{"formula": "oxygen vacancy (V_O) close to the interface between amorphous Al2O3 and amorphous In3GaZn2O8", "case": "2.1 Å from interface 2 in a-Al2O3, coordinated by 2 Al", "xc": "TASK", "remark": "one site in one model; shallow levels aren't counted; a lower structure may be missing", "stable charge across the gap of amorphous In3GaZn2O8 [e]": 2}
{"formula": "oxygen vacancy (V_O) close to the interface between amorphous HfO2 and amorphous In3GaZn2O8", "case": "1.2 Å from interface 2 in a-HfO2, coordinated by 3 Hf", "xc": "hybrid DFT (HSE06)", "remark": "one site in one model; shallow levels aren't counted; the defect moves or rebonds away from this site; a lower structure may be missing", "stable charge across the gap of amorphous In3GaZn2O8 [e]": 2}